Calculated properties

Formula & Space group & Theory & Bulk modulus [GPa] \\
\hline
In4 Li1 P3 S1 Te1 & R3m & r²SCAN+rVV10 & 43 \\
Sr2EuMgSi2O8 & P21/c & r2SCAN & 110 \\